At the r2SCAN+rVV10 level, the reaction Ru(tmm)(CO)3 → Ru(tmm)(CO)2* + CO* (Ru(tmm)(CO)3 = tricarbonyl(trimethylenemethane)ruthenium) at a full inhibitor layer of pyridine (bound by pyridine → C5H4N* + ½ H2; 4.7 per nm²) on pristine W(110) (lateral cell area: 1.48 nm²) (remark: an unconfirmed saddle; the inhibitors move aside, over an unknown barrier) shows a reacting Ru-C distance at the transition state of 2.91 Å and a reacting C-W distance at the transition state of 4.29 Å.
According to r2SCAN+rVV10, the reaction Ru(tmm)(CO)3 → Ru(tmm)(CO)2* + CO* (Ru(tmm)(CO)3 = tricarbonyl(trimethylenemethane)ruthenium) at a full inhibitor layer of acetylacetone (enol) (bound by Hacac → C5H7O2* + ½ H2; 2.5 per nm²), less one molecule per cell, on pristine Ru(0001) (lateral cell area: 1.57 nm²) has a reacting Ru-C distance at the transition state (shorter of two) of 1.91 Å, a reacting Ru-C distance at the transition state (longer of two) of 2.62 Å and a reacting Ru-Ru distance at the transition state of 2.81 Å.